Relaxed structures from a DFT study of C on Si's site near the interface of Al2O3 on 4H-SiC(0001)

They can include metastable forms and reference structures, such as a clean host or a free molecule. Learned potentials proposed many of the starting structures, and made any amorphous part.

A periodic cell (Al50C76H4O81Si74, charge -2), relaxed in r2SCAN:
285
Lattice="11.0974 0 0 -0.4268 11.0892 0 0.2194 0.2714 24.2736" pbc="T T T"
C 8.175 0.798 0.123
C 10.333 3.081 0.215
C 7.313 3.75 0.209
C 4.275 4.446 0.163
C 6.482 6.664 0.233
C 0.434 8.208 0.215
C 5.58 9.633 0.187
C 0.049 0.089 0.309
C 5.171 1.518 0.312
C 3.428 7.52 0.291
C 8.672 8.915 0.271
C 2.584 10.477 0.306
C 2.214 2.334 0.394
C 1.292 5.241 0.379
C 9.457 5.98 0.428
Si 6.482 0.273 0.827
Si 8.61 2.523 0.8
Si 5.6 3.274 0.846
Si 4.735 6.192 0.779
Si 6.884 8.41 0.821
Si 0.458 1.84 0.899
Si 7.726 5.451 0.919
Si 1.704 7.019 0.885
Si 3.924 9.215 0.934
Si 0.868 9.899 0.906
Si 8.986 10.683 0.884
Si 3.5 1.069 1.01
Si 2.638 4.058 1.011
Si 9.907 7.699 1.005
Si 10.705 4.742 1.061
C 6.476 0.326 2.723
C 8.616 2.527 2.702
C 5.59 3.28 2.725
C 4.731 6.227 2.701
C 6.897 8.457 2.738
C 0.497 1.801 2.785
C 2.618 4.028 2.849
C 7.728 5.476 2.795
C 1.751 6.977 2.782
C 3.897 9.225 2.802
C 0.908 9.926 2.789
C 9 10.667 2.781
C 3.49 1.05 2.853
C 10.72 4.748 2.884
C 9.874 7.709 2.85
Si 1.77 0.557 3.432
Si 9.862 1.308 3.404
Si 6.903 2.069 3.409
Si 3.924 2.791 3.444
Si 8.992 4.234 3.449
Si 6.013 4.993 3.402
Si 3.047 5.762 3.424
Si 8.146 7.214 3.435
Si 5.177 7.944 3.377
Si 2.194 8.702 3.44
Si 10.282 9.447 3.435
Si 0.911 3.514 3.466
Si 0.059 6.486 3.473
Si 7.267 10.203 3.451
Si 4.405 10.93 3.485
C 6.94 2.232 5.182
C 1.806 0.548 5.313
C 9.878 1.311 5.295
C 3.917 2.787 5.318
C 0.919 3.511 5.337
C 9.044 4.279 5.326
C 6.003 5.033 5.293
C 3.037 5.743 5.314
C 0.064 6.491 5.344
C 8.138 7.228 5.316
C 5.155 7.924 5.263
C 2.196 8.697 5.322
C 10.256 9.458 5.314
C 7.165 10.216 5.372
C 4.481 10.897 5.388
Si 3.557 1.036 5.927
Si 0.494 1.775 5.929
Si 8.548 2.538 5.887
Si 5.663 3.263 5.88
Si 2.632 4.005 5.933
Si 10.73 4.757 5.944
Si 7.726 5.495 5.915
Si 4.746 6.235 5.925
Si 1.771 6.98 5.946
Si 9.844 7.718 5.929
Si 0.904 9.917 5.931
Si 8.93 10.693 5.92
Si 6.806 8.485 5.962
Si 3.973 9.198 5.965
C 5.844 10.653 6.198
C 6.427 0.211 7.654
C 3.472 1.032 7.806
C 0.487 1.768 7.815
C 8.576 2.509 7.795
C 5.619 3.26 7.788
C 2.62 3.993 7.821
C 10.724 4.729 7.83
C 7.739 5.473 7.808
C 4.746 6.213 7.825
C 1.758 6.94 7.835
C 9.866 7.7 7.812
C 6.879 8.392 7.842
C 0.902 9.9 7.819
C 8.998 10.649 7.802
C 3.863 9.145 7.852
Si 5.213 1.501 8.345
Si 8.097 0.769 8.355
Si 2.202 2.263 8.43
Si 10.278 2.988 8.416
Si 7.317 3.756 8.427
Si 4.339 4.476 8.423
Si 9.439 5.977 8.438
Si 0.474 8.171 8.447
Si 8.568 8.916 8.438
Si 5.59 9.633 8.396
Si 2.611 10.398 8.446
Si 10.712 11.126 8.42
Si 1.333 5.213 8.452
Si 6.463 6.685 8.464
Si 3.461 7.433 8.464
C 8.097 0.759 10.288
C 5.191 1.519 10.252
C 2.199 2.266 10.35
C 10.269 2.972 10.31
C 4.33 4.464 10.329
C 9.459 5.988 10.319
C 8.57 8.921 10.323
C 10.719 11.107 10.311
C 7.327 3.779 10.36
C 1.331 5.192 10.363
C 6.466 6.674 10.364
C 3.453 7.418 10.37
C 0.483 8.154 10.352
C 5.579 9.624 10.372
C 2.606 10.411 10.361
Si 3.498 1.053 10.928
Si 0.473 1.749 10.889
Si 8.547 2.474 10.862
Si 5.628 3.237 10.885
Si 2.627 3.987 10.932
Si 10.694 4.71 10.932
Si 0.902 9.88 10.942
Si 8.983 10.646 10.881
Si 6.399 0.264 10.954
Si 7.791 5.514 11.031
Si 4.761 6.191 10.952
Si 1.749 6.904 10.965
Si 9.856 7.712 10.956
Si 6.864 8.404 10.999
Si 3.878 9.147 10.952
H 0.499 1.702 12.368
H 4.714 6.151 12.448
O 8.431 2.407 12.539
O 10.605 4.657 12.523
O 9.061 10.735 12.526
O 6.18 0.347 12.602
O 3.64 1.157 12.619
O 5.615 3.176 12.571
O 2.775 4.01 12.624
O 1.824 6.861 12.64
O 9.75 7.887 12.621
O 6.916 8.255 12.606
O 3.726 9.243 12.621
O 0.875 9.695 12.599
O 8.039 5.656 12.678
Al 4.027 2.91 13.528
Al 4.243 10.833 13.456
Al 9.336 4.139 13.626
Al 8.129 7.415 13.554
Al 9.55 1.065 13.714
Al 6.904 2.344 13.717
Al 2.025 8.501 13.651
Al 10.155 9.45 13.666
Al 2.55 5.434 13.903
O 10.302 2.641 14.129
O 10.456 11.135 14.404
O 7.956 1.026 14.599
O 5.129 1.954 14.628
O 7.727 3.762 14.579
O 8.702 8.907 14.617
O 2.714 10.159 14.6
O 3.936 4.404 14.716
O 2.882 7.097 14.725
O 0.475 8.793 14.769
O 2.007 1.674 14.88
Al 1.073 11.045 14.851
Al 0.689 2.809 15.034
O 1.265 4.559 14.952
O 9.756 5.242 15.039
O 5.15 10.465 15.13
O 7.618 6.819 15.238
Al 7.938 5.13 15.714
Al 6.68 11.186 15.772
Al 0.134 5.5 15.962
Al 3.816 9.626 16.055
Al 4.73 1.388 16.235
Al 8.143 8.387 16.215
Al 4.433 4.403 16.403
Al 2.833 7.173 16.479
O 10.949 2.406 16.629
O 0.964 6.904 16.611
Al 0.364 8.632 16.59
O 0.575 10.679 16.612
O 6.223 4.388 16.754
O 4.527 8.013 16.825
O 2.306 8.892 16.847
O 6.389 1.389 16.889
O 7.36 10.019 16.895
O 3.466 11.131 17.02
O 4.041 2.785 17.128
O 9.697 8.468 17.152
O 8.879 5.071 17.308
O 3.245 5.543 17.259
Al 0.226 0.951 17.544
O 0.339 4.72 17.628
Al 6.838 2.953 17.692
Al 10.031 3.582 17.747
O 7.284 7.451 17.713
Al 1.915 10.451 17.849
O 8.52 2.637 18.084
Al 5.621 7.787 18.207
O 1.836 1.108 18.367
Al 1.871 5.18 18.41
Al 8.637 6.481 18.355
O 9.646 11.243 18.529
Al 3.271 2.122 18.574
O 0.577 9.078 18.621
Al 7.12 10.319 18.681
O 5.539 9.49 18.888
Al 9.897 9.079 18.987
O 10.623 2.639 19.237
O 2.369 3.565 19.196
O 2.694 10.009 19.344
Al 9.143 1.474 19.401
O 6.15 3.471 19.357
O 9.821 7.239 19.415
O 7.366 0.819 19.542
O 4.597 1.197 19.471
O 5.354 6.473 19.52
O 8.18 9.301 19.608
O 1.691 6.449 19.674
Al 4.305 10.478 19.68
O 8.129 5.513 19.758
Al 1.778 8.437 19.841
Al 6.469 5.128 19.951
Al 1.004 2.85 20.119
Al 5.906 2.065 20.465
O 3.374 8.142 20.615
Al 9.434 6.293 20.925
O 10.197 9.719 20.929
O 1.514 1.377 21.043
Al 4.426 6.91 21.081
O 9.613 1.171 21.197
O 0.683 4.197 21.186
Al 1.512 5.828 21.431
Al 8.516 9.195 21.416
O 4.513 10.337 21.441
Al 11.149 0.27 21.499
O 1.36 9.112 21.525
O 4.415 2.567 21.598
O 3.424 5.477 21.589
O 11.028 6.864 21.726
O 8.28 7.403 21.704
O 7.207 2.352 21.783
O 6.452 5.161 21.782
O 5.736 7.894 21.855
O 9.259 4.702 22.006
O 7.267 10.373 21.962
Al 2.979 1.451 22.143
Al 3.019 9.349 22.063
Al 8.262 0.954 22.397
Al 7.664 3.969 22.529
Al 5.754 9.613 22.507
Al 3.932 4.077 22.629
Al 6.888 6.8 22.587
Al 0.001 8.529 22.557
Al 10.854 4.22 22.745
O 2.751 10.972 23.041
O 3.524 8.05 23.129
O 9.366 9.151 23.116
O 0.371 0.35 23.15
O 2.603 2.828 23.182
O 1.24 5.281 23.215
H 5.359 1.766 23.493
H 9.723 6.301 23.614

A periodic cell (Al50C76H4O81Si74, charge +1, net moment 1 μB), relaxed in r2SCAN:
285
Lattice="11.0974 0 0 -0.4268 11.0892 0 0.2194 0.2714 24.2736" pbc="T T T"
C 8.171 0.786 0.122
C 10.316 3.065 0.231
C 7.307 3.736 0.218
C 4.277 4.429 0.186
C 6.476 6.652 0.23
C 0.425 8.197 0.205
C 5.574 9.62 0.182
C 0.043 0.079 0.293
C 5.167 1.51 0.316
C 3.419 7.515 0.295
C 8.665 8.902 0.266
C 2.576 10.473 0.291
C 2.209 2.326 0.383
C 1.281 5.224 0.374
C 9.451 5.968 0.427
Si 6.479 0.254 0.796
Si 8.594 2.505 0.802
Si 4.737 6.179 0.778
Si 6.881 8.395 0.804
Si 0.455 1.829 0.892
Si 5.608 3.256 0.856
Si 7.723 5.439 0.906
Si 1.694 7.007 0.875
Si 3.921 9.207 0.924
Si 0.866 9.88 0.89
Si 8.983 10.668 0.872
Si 3.493 1.06 1
Si 2.637 4.045 1.008
Si 9.906 7.686 0.99
Si 10.695 4.725 1.058
C 6.462 0.29 2.703
C 8.583 2.507 2.745
C 4.73 6.216 2.715
C 6.895 8.445 2.733
C 3.48 1.044 2.847
C 0.489 1.792 2.785
C 5.604 3.25 2.77
C 7.724 5.468 2.792
C 1.742 6.963 2.782
C 9.872 7.699 2.842
C 3.889 9.21 2.802
C 0.902 9.918 2.778
C 9.001 10.661 2.775
C 2.611 4.017 2.852
C 10.707 4.731 2.889
Si 1.76 0.547 3.425
Si 9.866 1.294 3.405
Si 6.879 1.979 3.401
Si 3.91 2.781 3.447
Si 8.982 4.223 3.438
Si 6.016 4.979 3.396
Si 3.041 5.752 3.424
Si 8.15 7.204 3.412
Si 5.181 7.937 3.373
Si 2.184 8.691 3.419
Si 10.283 9.434 3.424
Si 7.28 10.182 3.413
Si 0.904 3.503 3.466
Si 0.05 6.471 3.466
Si 4.383 10.914 3.45
C 1.79 0.543 5.31
C 9.88 1.299 5.3
C 6.834 1.831 5.347
C 3.895 2.775 5.323
C 0.906 3.505 5.338
C 8.973 4.224 5.32
C 6.022 4.958 5.29
C 3.038 5.738 5.313
C 0.047 6.471 5.339
C 8.138 7.237 5.301
C 5.171 7.929 5.277
C 2.198 8.709 5.307
C 10.262 9.447 5.307
C 7.163 10.293 5.349
C 4.519 10.955 5.367
C 6.451 0.3 5.924
Si 3.517 1.041 5.938
Si 0.493 1.777 5.944
Si 8.554 2.479 5.939
Si 5.613 3.216 5.933
Si 2.614 4.01 5.947
Si 7.714 5.492 5.929
Si 4.748 6.209 5.932
Si 9.852 7.715 5.934
Si 6.847 8.481 5.929
Si 3.933 9.198 5.933
Si 0.894 9.922 5.937
Si 8.963 10.686 5.929
Si 10.704 4.731 5.95
Si 1.764 6.971 5.951
C 6.45 0.3 7.591
C 3.466 1.043 7.807
C 0.486 1.775 7.821
C 8.576 2.521 7.815
C 5.613 3.271 7.808
C 2.616 4.003 7.826
C 10.715 4.735 7.828
C 7.734 5.491 7.807
C 4.749 6.22 7.815
C 1.76 6.953 7.83
C 9.863 7.708 7.806
C 6.871 8.436 7.805
C 3.889 9.173 7.815
C 0.906 9.905 7.815
C 9.009 10.661 7.802
Si 8.123 0.788 8.389
Si 5.191 1.529 8.379
Si 10.286 3.002 8.442
Si 4.327 4.495 8.448
Si 8.575 8.936 8.44
Si 5.6 9.683 8.409
Si 10.722 11.136 8.441
Si 2.195 2.277 8.452
Si 7.313 3.781 8.457
Si 1.328 5.227 8.465
Si 9.437 5.991 8.451
Si 6.455 6.713 8.46
Si 3.466 7.45 8.459
Si 0.471 8.181 8.458
Si 2.609 10.413 8.451
C 8.105 0.78 10.294
C 5.19 1.54 10.26
C 10.273 2.985 10.321
C 4.329 4.487 10.338
C 9.455 6.004 10.318
C 6.463 6.708 10.34
C 0.482 8.164 10.348
C 8.574 8.939 10.311
C 5.591 9.673 10.324
C 2.608 10.423 10.349
C 10.728 11.118 10.32
C 2.203 2.28 10.356
C 7.324 3.801 10.368
C 1.328 5.206 10.366
C 3.458 7.445 10.354
Si 3.498 1.061 10.946
Si 0.48 1.761 10.91
Si 8.552 2.497 10.889
Si 5.625 3.26 10.915
Si 10.689 4.727 10.949
Si 3.887 9.171 10.947
Si 8.992 10.659 10.899
Si 6.411 0.296 10.967
Si 2.626 4.002 10.953
Si 7.784 5.546 11.04
Si 4.765 6.219 10.956
Si 1.753 6.922 10.973
Si 9.857 7.724 10.968
Si 6.873 8.432 10.986
Si 0.909 9.882 10.958
H 0.514 1.716 12.384
H 4.734 6.192 12.446
O 8.431 2.42 12.548
O 10.575 4.676 12.531
O 9.058 10.746 12.531
O 6.194 0.356 12.597
O 3.645 1.152 12.62
O 5.606 3.183 12.584
O 2.772 4.015 12.631
O 1.83 6.873 12.634
O 9.738 7.905 12.617
O 6.9 8.307 12.586
O 3.789 9.267 12.595
O 0.893 9.682 12.6
O 7.989 5.721 12.667
Al 4.265 10.828 13.469
Al 4.01 2.898 13.561
Al 8.094 7.442 13.558
Al 9.562 1.052 13.744
Al 6.906 2.353 13.743
Al 9.362 4.115 13.673
Al 1.991 8.48 13.689
Al 10.158 9.437 13.697
Al 2.554 5.424 13.935
O 10.327 2.626 14.131
O 10.488 11.126 14.394
O 7.963 1.029 14.605
O 5.14 1.942 14.628
O 7.738 3.773 14.576
O 8.681 8.923 14.615
O 2.713 10.138 14.587
O 3.937 4.395 14.726
O 2.873 7.088 14.729
O 0.456 8.745 14.773
O 2.044 1.698 14.859
Al 1.103 11.073 14.86
O 1.263 4.561 14.959
Al 0.708 2.812 15.053
O 9.759 5.238 15.056
O 5.159 10.456 15.124
O 7.614 6.826 15.236
Al 7.93 5.138 15.725
Al 6.689 11.177 15.777
Al 0.135 5.501 15.98
Al 3.825 9.616 16.055
Al 4.742 1.385 16.244
Al 8.142 8.385 16.221
Al 4.443 4.402 16.413
Al 2.843 7.167 16.489
O 10.963 2.39 16.631
O 0.978 6.892 16.639
Al 0.373 8.619 16.6
O 0.592 10.685 16.605
O 6.236 4.385 16.747
O 4.533 8.007 16.819
O 2.31 8.888 16.841
O 6.4 1.381 16.892
O 7.363 10.013 16.904
O 3.474 11.124 17.014
O 4.054 2.782 17.132
O 9.702 8.463 17.146
O 8.874 5.056 17.318
O 3.256 5.538 17.265
Al 0.237 0.943 17.559
O 0.339 4.706 17.634
Al 6.855 2.949 17.683
Al 10.035 3.568 17.747
O 7.293 7.443 17.718
Al 1.926 10.446 17.847
O 8.532 2.614 18.081
Al 5.629 7.778 18.198
O 1.848 1.101 18.379
Al 1.874 5.175 18.405
Al 8.642 6.469 18.36
O 9.664 11.219 18.546
Al 3.28 2.122 18.575
O 0.577 9.073 18.619
Al 7.117 10.311 18.685
O 5.543 9.475 18.897
Al 9.894 9.073 18.967
O 10.631 2.618 19.236
O 2.378 3.562 19.202
O 2.702 9.986 19.34
Al 9.153 1.459 19.398
O 6.166 3.456 19.352
O 9.82 7.239 19.42
O 4.598 1.188 19.477
O 5.359 6.454 19.51
O 7.365 0.811 19.561
O 8.187 9.303 19.614
O 1.692 6.436 19.679
Al 4.307 10.471 19.671
O 8.136 5.505 19.772
Al 1.778 8.424 19.832
Al 6.475 5.11 19.941
Al 1.015 2.835 20.11
Al 5.933 2.039 20.443
O 3.364 8.119 20.631
Al 9.434 6.286 20.922
O 1.522 1.364 21.05
Al 4.428 6.883 21.043
O 10.202 9.688 20.97
O 9.623 1.153 21.202
O 0.685 4.174 21.195
Al 1.51 5.811 21.421
Al 8.507 9.183 21.407
O 4.502 10.329 21.44
Al 11.162 0.255 21.487
O 1.363 9.114 21.523
O 4.432 2.556 21.608
O 3.425 5.47 21.61
O 11.028 6.844 21.736
O 8.282 7.393 21.718
O 7.21 2.337 21.794
O 6.442 5.141 21.786
O 5.719 7.873 21.858
O 9.252 4.688 22.024
Al 3.022 9.331 22.045
O 7.262 10.357 21.973
Al 2.998 1.443 22.123
Al 8.263 0.939 22.376
Al 7.659 3.953 22.519
Al -0.016 8.531 22.514
Al 5.744 9.594 22.487
Al 3.953 4.064 22.617
Al 6.88 6.783 22.57
Al 10.844 4.194 22.735
O 9.353 9.147 23.131
O 2.753 10.965 23.052
O 0.368 0.353 23.152
O 2.615 2.813 23.189
O 1.227 5.254 23.228
O 3.523 8.066 23.154
H 5.352 1.782 23.496
H 9.723 6.286 23.613

A periodic cell (Al50C76H4O81Si74, charge -1, net moment 1 μB), relaxed in r2SCAN:
285
Lattice="11.0974 0 0 -0.4268 11.0892 0 0.2194 0.2714 24.2736" pbc="T T T"
C 8.171 0.775 0.127
C 10.317 3.058 0.218
C 7.308 3.728 0.225
C 4.284 4.424 0.183
C 6.486 6.642 0.241
C 0.43 8.192 0.221
C 5.579 9.604 0.208
C 0.047 0.04 0.297
C 5.169 1.494 0.316
C 2.229 2.303 0.337
C 3.425 7.5 0.296
C 8.661 8.887 0.28
C 2.582 10.436 0.349
C 1.288 5.214 0.383
C 9.456 5.959 0.436
Si 6.477 0.244 0.798
Si 0.466 1.808 0.834
Si 8.595 2.497 0.796
Si 5.602 3.244 0.847
Si 4.736 6.171 0.771
Si 6.882 8.385 0.822
Si 7.727 5.431 0.91
Si 1.696 6.999 0.869
Si 3.916 9.19 0.937
Si 0.873 9.868 0.918
Si 8.984 10.657 0.873
Si 3.491 1.039 0.99
Si 2.637 4.024 0.983
Si 9.909 7.68 0.994
Si 10.701 4.717 1.054
C 6.463 0.277 2.71
C 8.587 2.494 2.745
C 4.733 6.202 2.718
C 3.483 1.032 2.849
C 0.493 1.77 2.755
C 5.605 3.236 2.769
C 2.614 3.997 2.839
C 7.727 5.454 2.799
C 1.746 6.948 2.785
C 6.895 8.428 2.751
C 3.894 9.189 2.82
C 0.9 9.899 2.805
C 8.997 10.643 2.782
C 10.709 4.716 2.888
C 9.873 7.685 2.852
Si 1.762 0.533 3.418
Si 9.87 1.28 3.392
Si 6.879 1.968 3.397
Si 3.909 2.766 3.439
Si 0.907 3.482 3.447
Si 8.984 4.209 3.434
Si 6.015 4.966 3.391
Si 3.041 5.734 3.411
Si 8.151 7.191 3.416
Si 5.179 7.921 3.379
Si 2.184 8.675 3.424
Si 10.281 9.42 3.43
Si 7.277 10.169 3.417
Si 4.379 10.901 3.448
Si 0.053 6.458 3.463
C 1.791 0.532 5.309
C 9.883 1.285 5.296
C 6.835 1.819 5.348
C 3.897 2.763 5.323
C 0.908 3.488 5.329
C 8.976 4.21 5.321
C 6.024 4.942 5.292
C 3.039 5.722 5.309
C 0.049 6.456 5.341
C 8.139 7.222 5.308
C 5.172 7.912 5.287
C 2.199 8.693 5.316
C 10.259 9.432 5.315
C 7.161 10.281 5.356
C 4.519 10.941 5.37
C 6.453 0.284 5.922
Si 3.52 1.029 5.932
Si 0.495 1.762 5.937
Si 8.556 2.463 5.933
Si 5.614 3.2 5.928
Si 2.616 3.994 5.937
Si 10.707 4.714 5.943
Si 7.715 5.475 5.927
Si 4.75 6.192 5.929
Si 1.768 6.954 5.947
Si 9.854 7.698 5.933
Si 6.848 8.466 5.931
Si 3.936 9.183 5.932
Si 0.896 9.908 5.933
Si 8.964 10.673 5.927
C 6.449 0.289 7.597
C 3.465 1.033 7.807
C 0.484 1.764 7.819
C 8.575 2.509 7.815
C 5.611 3.259 7.808
C 2.615 3.991 7.823
C 10.716 4.723 7.826
C 7.733 5.477 7.809
C 4.748 6.207 7.817
C 1.76 6.94 7.83
C 9.863 7.696 7.808
C 6.871 8.424 7.81
C 3.89 9.162 7.818
C 0.905 9.894 7.816
C 9.008 10.651 7.804
Si 8.124 0.775 8.386
Si 5.191 1.517 8.375
Si 2.195 2.265 8.445
Si 10.285 2.989 8.436
Si 4.327 4.481 8.443
Si 9.438 5.976 8.446
Si 8.576 8.924 8.437
Si 5.601 9.671 8.408
Si 2.61 10.401 8.445
Si 10.722 11.124 8.435
Si 7.312 3.766 8.454
Si 1.329 5.213 8.46
Si 6.456 6.699 8.457
Si 3.468 7.438 8.455
Si 0.473 8.167 8.452
C 8.104 0.77 10.295
C 5.187 1.53 10.259
C 10.27 2.977 10.318
C 4.326 4.477 10.339
C 9.454 5.994 10.317
C 6.463 6.698 10.343
C 0.481 8.154 10.345
C 8.574 8.93 10.312
C 5.59 9.663 10.328
C 2.606 10.412 10.345
C 10.725 11.109 10.318
C 2.2 2.271 10.354
C 7.319 3.79 10.373
C 1.327 5.197 10.366
C 3.458 7.435 10.353
Si 3.494 1.051 10.938
Si 0.476 1.753 10.904
Si 8.548 2.489 10.885
Si 5.617 3.249 10.919
Si 10.687 4.719 10.944
Si 3.884 9.164 10.943
Si 0.905 9.873 10.948
Si 8.989 10.652 10.897
Si 6.406 0.289 10.963
Si 2.622 3.994 10.951
Si 7.783 5.537 11.037
Si 4.762 6.21 10.951
Si 1.752 6.914 10.97
Si 9.855 7.717 10.963
Si 6.871 8.424 10.983
H 0.504 1.713 12.379
H 4.729 6.181 12.443
O 8.428 2.413 12.546
O 10.577 4.668 12.527
O 9.058 10.745 12.531
O 6.189 0.352 12.594
O 3.637 1.139 12.611
O 5.588 3.168 12.592
O 2.762 4.011 12.632
O 1.831 6.87 12.634
O 9.741 7.902 12.616
O 6.904 8.299 12.584
O 3.782 9.258 12.593
O 0.887 9.675 12.591
O 7.999 5.711 12.667
Al 4.265 10.823 13.473
Al 3.968 2.871 13.576
Al 8.104 7.447 13.56
Al 9.558 1.062 13.74
Al 6.896 2.354 13.741
Al 9.35 4.133 13.668
Al 1.994 8.492 13.686
Al 10.17 9.445 13.694
Al 2.554 5.433 13.933
O 10.315 2.64 14.139
O 10.503 11.145 14.377
O 7.955 1.031 14.599
O 5.109 1.918 14.634
O 7.728 3.779 14.568
O 8.692 8.928 14.613
O 2.712 10.157 14.568
O 3.92 4.389 14.734
O 2.881 7.097 14.727
O 2.059 1.744 14.812
O 0.457 8.755 14.771
O 1.252 4.587 14.949
Al 1.118 11.11 14.855
Al 0.706 2.839 15.044
O 9.751 5.255 15.048
O 5.181 10.405 15.094
O 7.606 6.839 15.232
Al 7.904 5.148 15.726
Al 6.668 11.184 15.772
Al 0.126 5.528 15.974
Al 3.837 9.624 16.046
Al 8.142 8.406 16.227
Al 4.718 1.435 16.278
Al 4.426 4.42 16.426
Al 2.842 7.186 16.491
O 11.002 2.415 16.631
O 0.976 6.915 16.629
Al 0.378 8.645 16.606
O 0.611 10.73 16.593
O 6.226 4.393 16.718
O 4.53 8.018 16.835
O 2.31 8.908 16.81
O 6.389 1.401 16.867
O 7.365 10.031 16.897
O 3.471 11.139 16.965
O 9.707 8.49 17.144
O 4.029 2.816 17.172
O 8.86 5.083 17.307
O 3.241 5.558 17.267
Al 0.27 0.977 17.58
O 0.323 4.742 17.625
Al 6.86 2.96 17.672
Al 10.027 3.593 17.728
O 7.288 7.463 17.717
Al 1.95 10.474 17.834
O 8.542 2.61 18.003
Al 5.625 7.811 18.228
O 1.879 1.114 18.394
Al 1.854 5.208 18.418
Al 8.646 6.496 18.362
O 0.593 9.104 18.604
O 9.7 11.245 18.553
Al 3.286 2.16 18.663
Al 7.119 10.329 18.686
O 5.544 9.511 18.904
Al 9.911 9.103 18.985
O 10.592 2.672 19.222
O 2.331 3.599 19.217
O 6.221 3.505 19.32
O 2.751 9.983 19.289
O 4.695 1.229 19.415
Al 9.147 1.477 19.378
O 9.838 7.258 19.411
O 7.41 0.829 19.522
O 5.369 6.483 19.532
O 8.193 9.314 19.603
O 1.69 6.484 19.673
Al 4.319 10.521 19.724
O 8.16 5.519 19.764
Al 1.807 8.458 19.828
Al 6.495 5.145 19.956
Al 0.945 2.911 20.139
Al 5.914 2.141 20.463
O 3.387 8.155 20.628
Al 9.453 6.305 20.923
O 10.188 9.702 20.968
O 1.299 1.477 21.115
Al 4.424 6.917 21.083
O 9.572 1.173 21.197
O 0.625 4.284 21.166
Al 1.5 5.877 21.439
Al 8.501 9.18 21.408
Al 11.094 0.292 21.496
O 4.554 2.768 21.531
O 1.37 9.105 21.505
O 4.552 10.307 21.468
O 3.4 5.523 21.631
O 8.267 7.394 21.677
O 7.229 2.355 21.791
O 6.469 5.165 21.791
O 11.018 6.889 21.757
O 5.733 7.87 21.889
Al 2.978 1.358 21.996
O 9.238 4.716 22.037
O 7.267 10.354 21.984
Al 3.019 9.381 22.065
Al 8.239 0.943 22.378
Al 7.657 3.962 22.527
Al -0.016 8.6 22.532
Al 5.758 9.582 22.52
Al 3.964 4.085 22.594
Al 6.902 6.785 22.581
Al 10.833 4.231 22.735
O 2.699 2.756 23.14
O 3.522 8.069 23.147
O 9.315 9.071 23.138
O 2.735 10.93 23.103
O 1.226 5.249 23.228
O -0.128 11.191 23.153
H 5.333 1.768 23.495
H 9.729 6.293 23.622
